Simulation summary

At the DFT-LDA level, the Ti2Ta2Zn(010) surface in Fmmm (8.7 Å film) shows an electron work function of 3.99 eV.
At the WC level, TaW4 in I4/m shows a mean density of states in a window of roughly ±0.4 eV centred on EF of 0.390 states/eV per atom.